Computed values

We ran Stillinger-Weber (force field) on Cd4S2SeTe (No. 156) and found that its G_Hill is 30.33 GPa, its E_VRH is 76.44 GPa, its elastic constant C11 is 92.91 GPa, its elastic constant C12 is 33.17 GPa, its elastic constant C13 is 30.75 GPa and its elastic constant C33 is 102.7 GPa.
We ran PET-OMAD-S (machine-learned potential) on V3Ge (Cmcm) and found that its formation enthalpy is -0.32 eV atom⁻¹. As measured, V3Ge (cubic, Pm-3n) has a formation enthalpy of -141.2 kJ/mol (298 K).
When HfNi6As (No. 123) is calculated with PBEsol, the V/N is 11.7 Å^3/atom.
When IrNiAg3Pt2 (Cm) (on the lattice of IrNiCu2Ag3) is calculated with PBEsol+DMFT, the largest screened d-shell local moment in the paramagnetic phase is 0.509 Bohr magnetons, the largest equal-time local magnetic moment of any d shell is 1.035 Bohr magnetons and the mass enhancement factor is 1.481.
We ran MACE-MPA-0 (machine-learned potential) on Mn2RuIn (F-43m) (remark: without LO-TO splitting) and found that its maximum zone-center phonon frequency (no LO-TO splitting) is 205 1/cm.
We ran PBEsol on Sr2Au4AgSn3 (P-4m2) and found that its DOS within ~0.2 eV of E_F is 0.365 states/eV per atom.
When Pt2Ni3In4 (No. 156) is calculated with r2SCAN+rVV10, the calculated electronic band gap is 0.00 eV.
When Pd3Se2 (No. 155) is calculated with HSEsol, the elastic constant C33 is 171.8 GPa, the elastic constant C44 is 43.24 GPa, the Poisson's ratio from the Hill-averaged bulk and shear moduli is 0.345, the longitudinal wave velocity of the polycrystalline aggregate is 4.268 km/s, the shear sound speed (polycrystalline) is 2.076 km/s and the Debye temperature derived from elastic moduli is 264.3 K.
When C12H6N2O2S2 (No. 14) (under 4 GPa pressure) is calculated with rSCAN (remark: doubtful), the conduction-band effective mass is 1.68 m₀.
When magnesium silicide (Mg2Si) (No. 225) (ε_[111] = +0.8%, uniaxial) is calculated with r²SCAN, the a-axis length is 6.339 angstrom, the theoretical density is 2.000 g/cm3, the mean NN distance is 2.740 angstrom, the minimum first-shell distance around Si is 2.740 angstrom, the longest center-to-vertex distance in the Si coordination polyhedron is 2.760 angstrom and the mean transverse normal strain is -0.129 %. In experiments on unstrained Mg2Si (Fm-3m), the density is 1.9 g/cm³. In experiments on unstrained Mg2Si (β (antifluorite), Fm-3m), a = 6.35 Å (precipitate in Al alloy matrix).
When Ti4RuZn (No. 123) is calculated with optPBE-vdW, the formation enthalpy is -0.35 eV atom⁻¹.
We ran PBEsol on Mn2Ga5 (No. 127) (+3.6% biaxial strain in (110), no Poisson relaxation) (remark: doubtful) and found that its energy relative to the unstrained structure is 30.21 meV/atom.
When TiZrO4 (C2/m) (+3% uniaxial strain along [001], other dimensions held) is calculated with PBEsol, the hole effective mass (harmonic mean over directions) is 2.260 m₀, the median of the optical transition energies is 6.483 eV, the energy relative to the unstrained structure is 9.382 meV/atom and the σ (uniaxial, tension positive) is 7.553 GPa.
We ran HSE06 on tetragonal zircon BiVO4 (I41/amd) (+0.75% uniaxial strain along [001]) and found that its calculated minimum vertical band gap is 3.850 eV, its energy relative to the unstrained structure is 0.529 meV/atom and its σ (uniaxial, tension positive) is 1.665 GPa.
We ran r2SCAN+D3(BJ) on C18H12Cl4 (No. 2) and found that its calculated electronic band gap is 1.44 eV.
We ran PET-OMAD-S (machine-learned potential) on SrAuSn2Ge (I4mm) and found that its V/N is 25.0 Å^3/atom.
We ran EAM (force field) on AlNi2Cu5 (No. 12) (under 15 GPa pressure) and found that its V/N is 10.9 Å^3/atom.
When Fe3RhSi4 (No. 146) is calculated with vdW-DF-cx (remark: doubtful: it includes the strain energy of another functional's geometry), the formation enthalpy is -0.58 eV atom⁻¹.
When BaCaTaNbO6 (No. 216) (ε_[001] = +1%, uniaxial) is calculated with optB88-vdW, the DOS within ~0.2 eV of E_F is 0.284 states/eV per atom, the energy relative to the unstrained structure is 1.206 meV/atom and the σ (uniaxial, tension positive) is 2.992 GPa.
We ran vdW-DF2 on YCu2O4 (No. 88) (-1.5% (001) biaxial strain) and found that its net magnetic moment μ is 0.13 μB per atom.
When CoPt4Ni3 (No. 139) (under 3 GPa pressure) is calculated with TPSS, the V/N is 13.0 Å^3/atom.
We ran LDA+SOC on Si5GeC4 (No. 44) (ε_[100] = +2%, uniaxial) and found that its DOS within ~0.2 eV of E_F is 0.074 states/eV per atom.
We ran r²SCAN on Co3RuAg6Cu6 (Pm) (-0.5% uniaxial strain along [100]) (remark: doubtful) and found that its V/N is 13.8 Å^3/atom.
When AgCd2GaS2Se2 (Cm) is calculated with HSE06, the a-axis length is 15.17 angstrom, the lattice parameter b is 4.085 angstrom, the c-axis lattice parameter is 7.312 angstrom, the theoretical density is 5.107 g/cm3, the mean NN distance is 2.450 angstrom and the angle β between the conventional lattice vectors a and c is 116.4 degrees.